Simulation summary

| Formula | Space group | Case | Method | Result |
|---|---|---|---|---|
| monoclinic B2Br3I3 | Pm, no. 6 | at 4 GPa | HSE06+D3 | first-shell I bond distance (max.) 2.096 Å; change in cell volume -30.29 % |
| monoclinic TaNbI6Br2 | C2, no. 5 | +0.75% uniaxial strain along [010] | HSE06+D3 | first-shell I bond distance (max.) 2.926 Å; ⟨ε_⊥⟩ -0.050 % |
| monoclinic BiSeI | P2_1/m, no. 11 | -1% biaxial strain in the (100) plane | r2SCAN+D3(BJ) | first-shell I bond distance (max.) 3.294 Å; out-of-plane strain normal to (100) 1.382 % |
| monoclinic Zr2I4BrCl | Pm, no. 6 | at 3 GPa | r2SCAN+D3(BJ) | first-shell I bond distance (max.) 2.894 Å; change in cell volume -13.96 % |
| K2SI3Br3 | Fmm2 | - | HSE06 | first-shell I bond distance (max.) 2.699 Å |